When a film of Au(111) on ZrO$_{2}$(001) (baddeleyite structure) is calculated with r2SCAN+rVV10 (remark: this method failed a lab check: a work of adhesion's change between two substrates), the work of separation is 0.82 J/m², the work of adhesion (at most twice the metal's surface energy) is 0.82 J/m² and the contact angle is 109 degrees.

We ran r2SCAN+rVV10 on the trigonal PtSe$_{2}$(0001)/L10 MnPt(110) interface and found that its work of separation is 1.48 J/m², its shortest distance across is 2.44 Å and its contact potential is 0.39 eV.

We ran r2SCAN+rVV10 on Fm-3m ZrO2(111) on P42/mnm TiO2(100) and found that its work of separation is 1.50 J/m², its shortest distance across is 1.80 Å and its interface dipole is -0.72 eV.

We ran r2SCAN+rVV10 on the orthorhombic SiSe$_{2}$(100)/monoclinic AlGa$_{3}$N$_{4}$(010) [wurtzite (11-20)] interface and found that its work of separation is 0.30 J/m², its shortest distance across is 2.67 Å and its interface dipole is -0.67 eV.